First-principles data

Task: estimate the rVV10 result for Sn at the Bi position (Sn(Bi)) in Bi₂Sb₂SeTe₅ (space group C2/m, #12) (1/6 substitution).
Answer: substitution energy E_sub 0.20 eV

Q: What does PBEsol give for Mo₄Sc₄B₃C₃ (space group P1̄, #2)?
A: The V/N is 13.2 Å³ per atom.

Q: What does r2SCAN give for CoIrTiSi(110) surface (space group F4̄3m, #216) (10.4 Å thick film) (remark: not the ground state)?
A: The surface energy σ is 2.06 J m⁻².

Q: What does PBEsol+DMFT give for neutral interstitial O (Oᵢ) in L12 Ni₃Cr (32-atom simulation cell)?
A: The maximum long-time d-shell magnetic moment in the paramagnetic phase is 3.069 μ_B and the largest instantaneous d-shell magnetic moment is 3.450 μ_B.

Q: What does r2SCAN give for Ga₂CuRh₄Fe (space group P4/mmm, #123)?
A: The DOS within ~0.4 eV of EF is 0.461 states/eV per atom, the spin polarisation in the vicinity of the Fermi level is -23.19 % and the maximum atom-resolved spin moment is 3.451 μ_B.

Task: estimate the r²SCAN+rVV10 result for Mo₂WO₆(001) surface (space group P4₂/mnm, #136) (8.1 Å thick film).
Answer: work function φ 3.29 eV

Q: What does PBEsol give for Cd₃ZnCa₈Si₄ (space group Pm3̄m, #221)?
A: The formation energy from the elements is -0.38 eV/atom.

Q: What does r2SCAN give for a neutral missing C atom (v(C)) (site 1 of 2) in a sheet of ZnB₂C₈N₈ (19-atom simulation cell) (remark: doubtful)?
A: The E_vac − E_CBM is 5.53 eV.